Simulation summary

| Crystal | Case | Theory | Shortest bond from adsorbate O to surface Ru [Å] | C-H bond length within the adsorbate [Å] | C-O bond length within the adsorbate [Å] | O-H bond length within the adsorbate [Å] |
|---|---|---|---|---|---|---|
| CH3OH on Ru(0001) precovered with 1.3 ethylbenzene molecules per nm² | 1.59 nm² cell, PhEt: ethylbenzene | rev-vdW-DF2 | 2.29 | 1.10 | 1.45 | 0.98 |